Within r²SCAN+rVV10, F12Sb2Sr [P-1, triclinic] is found to have a Sb NQCC (absolute value) of 46.7 MHz and a highest-frequency Sb NQR line of 13.2 MHz.
Within r²SCAN+rVV10, LiLuRb2Sb2 [Ibam, orthorhombic] is found to have a Li NQCC (absolute value) of 0.064 MHz, a highest-frequency Li NQR line of 0.034 MHz, a Vzz(Lu) of 10.8 ×10²¹ V/m², an asymmetry parameter η of the Lu EFG tensor of 0.87, a Lu NQCC (absolute value) of 910 MHz and a highest-frequency Lu NQR line of 179 MHz.
La2Ru2Al [Cmce] was studied in r2SCAN, where its Ru NQCC (absolute value) equals 180 MHz, its highest-frequency Ru NQR line equals 51.4 MHz, its Vzz(Al) equals -4.42 ×10²¹ V/m², its asymmetry parameter η of the Al EFG tensor equals 0.92, its Al NQCC (absolute value) equals 15.7 MHz and its highest-frequency Al NQR line equals 4.20 MHz.
Within r2SCAN, Ba4Bi3InO12 [Im-3m, cubic] is found to have a Bi NQCC (absolute value) of 121 MHz, a highest-frequency Bi NQR line of 20.1 MHz and a Vzz(In) of 0.00 ×10²¹ V/m².
Within r2SCAN, H2Hg3K2O10V2 [C2/m, monoclinic] is found to have a V NQCC (absolute value) of 4.91 MHz, a highest-frequency V NQR line of 1.04 MHz, a Vzz(H) of 2.83 ×10²¹ V/m², an asymmetry parameter η of the H EFG tensor of 0.11, a H NQCC (absolute value) of 0.196 MHz and a highest-frequency H NQR line of 0.153 MHz.
Sr2Fe2Ge2N [C2/m] was studied in r2SCAN, where its N NQCC (absolute value) equals 0.865 MHz and its highest-frequency N NQR line equals 0.704 MHz.
In2La5Sb [I4/mcm, tetragonal] was studied in r2SCAN, where its Sb NQCC (absolute value) equals 134 MHz and its highest-frequency Sb NQR line equals 40.3 MHz.
Within r²SCAN+rVV10, vanadyl trifluoride [P21/c, monoclinic] is found to have an O NQCC (absolute value) of 1.11 MHz and a highest-frequency O NQR line of 0.309 MHz.
C6H4LiNO3 [C2/c, monoclinic] was studied in r²SCAN+rVV10, where its N NQCC (absolute value) equals 1.70 MHz and its highest-frequency N NQR line equals 1.33 MHz.
LiNaO4Se [I-4, tetragonal] was studied in r2SCAN, where its O NQCC (absolute value) equals 10.5 MHz and its highest-frequency O NQR line equals 3.15 MHz.
La2PtS [R-3m, rhombohedral] was studied in r²SCAN+rVV10, where its S NQCC (absolute value) equals 0.857 MHz and its highest-frequency S NQR line equals 0.428 MHz.
H3K2Rb [Immm, orthorhombic] was studied in r2SCAN, where its K NQCC (absolute value) equals 0.563 MHz and its highest-frequency K NQR line equals 0.321 MHz.
Within r²SCAN+rVV10, AuBaLaTe3 [Pnma, orthorhombic] is found to have a La NQCC (absolute value) of 11.3 MHz and a highest-frequency La NQR line of 2.17 MHz.
Within r2SCAN, BaMgS4Si [P21/m, monoclinic] is found to have a Mg NQCC (absolute value) of 5.99 MHz, a highest-frequency Mg NQR line of 1.66 MHz, a Vzz(Si) of -1.55 ×10²¹ V/m² and an asymmetry parameter η of the Si EFG tensor of 0.82.
Within r2SCAN, Cu5GaGe [Cmcm] is found to have a Ge NQCC (absolute value) of 24.6 MHz and a highest-frequency Ge NQR line of 4.05 MHz.
Within r2SCAN, Hf2Ru3In [P4/mmm] is found to have an In NQCC (absolute value) of 76.2 MHz and a highest-frequency In NQR line of 12.7 MHz.
Within r²SCAN+rVV10, C7H15BrN2O [P21, monoclinic] is found to have a Br NQCC (absolute value) of 32.3 MHz and a highest-frequency Br NQR line of 16.9 MHz.
Within r²SCAN+U, O3VZn [P-1, triclinic] is found to have a V NQCC (absolute value) of 9.33 MHz and a highest-frequency V NQR line of 1.98 MHz.
In3Ir2RhY3 [P-62m, hexagonal] was studied in r2SCAN, where its In NQCC (absolute value) equals 53.2 MHz and its highest-frequency In NQR line equals 8.67 MHz.
CrLaO6Te [P-31c, trigonal] was studied in r²SCAN+U, where its O NQCC (absolute value) equals 5.92 MHz and its highest-frequency O NQR line equals 1.68 MHz.
Fe9HfTi2 [R-3m, rhombohedral] was studied in r2SCAN, where its Ti NQCC (absolute value) equals 1.82 MHz and its highest-frequency Ti NQR line equals 0.391 MHz.
BaHO2Sc [P3221, trigonal] was studied in r2SCAN, where its Sc NQCC (absolute value) equals 22.7 MHz, its highest-frequency Sc NQR line equals 4.79 MHz, its Vzz(O) equals -1.51 ×10²¹ V/m², its asymmetry parameter η of the O EFG tensor equals 0.93, its O NQCC (absolute value) equals 0.932 MHz and its highest-frequency O NQR line equals 0.249 MHz.
CuLaSi3Sr [Fmmm, orthorhombic] was studied in r2SCAN, where its La NQCC (absolute value) equals 8.10 MHz, its highest-frequency La NQR line equals 1.73 MHz, its Vzz(Cu) equals 4.88 ×10²¹ V/m², its asymmetry parameter η of the Cu EFG tensor equals 0.04, its Cu NQCC (absolute value) equals 26.0 MHz and its highest-frequency Cu NQR line equals 13.0 MHz.
CaCl8Li2Ru [P-1, triclinic] was studied in r²SCAN+rVV10, where its Ca NQCC (absolute value) equals 3.07 MHz, its highest-frequency Ca NQR line equals 0.630 MHz, its Vzz(Ru) equals 15.3 ×10²¹ V/m², its asymmetry parameter η of the Ru EFG tensor equals 0.49, its Ru NQCC (absolute value) equals 170 MHz and its highest-frequency Ru NQR line equals 48.9 MHz.